When NaLiH<sub>4</sub>O<sub>2</sub>BrI (#6) is calculated with DFT-LDA (remark: doubtful: it includes the strain energy of another functional's geometry), the Li<sub>2</sub>H<sub>4</sub>O<sub>2</sub>BrI–Na<sub>2</sub>H<sub>4</sub>O<sub>2</sub>BrI mixing energy (Pmm2 endmembers as reference) is -1.522 meV/atom.